Calculated properties

BaPd2Zn2 (space group I4/mmm) was studied in r2SCAN, where its E_form equals -0.53 eV atom⁻¹.
LiC5H3O4N2·H2O (space group P1) was studied in r2SCAN+rVV10, where its E_form equals -0.86 eV atom⁻¹.